{"formula": "calcium digermanide–germanium(111) interface", "xc": "r2SCAN with HSE06 band edges", "barrier height Φ_Bn [eV]": 0.183, "barrier height Φ_Bp [eV]": 0.469}
{"formula": "Cmcm Y3Ge4(001) on Fm-3m KF(100)", "xc": "r2SCAN+rVV10 with HSE06 band edges", "remark": "this method failed a lab check: a barrier's change between two metals on one substrate", "barrier height Φ_Bn [eV]": 0.700, "barrier height Φ_Bp [eV]": 7.70}
{"formula": "hexagonal tungsten mononitride (101̄0) contact to trirutile magnesium antimonate (100)", "xc": "r2SCAN+rVV10 with HSE06 band edges", "remark": "this method failed a lab check: a barrier's change between two metals on one substrate", "barrier height Φ_Bn [eV]": -0.240, "barrier height Φ_Bp [eV]": 3.51}
{"formula": "vanadium nitride (100)–1L zirconium diselenide interface", "xc": "r2SCAN+rVV10 with HSE06 band edges", "remark": "this method failed a lab check: a barrier's change between two contacts, against spectra", "barrier height Φ_Bn [eV]": 0.243, "barrier height Φ_Bp [eV]": 0.799}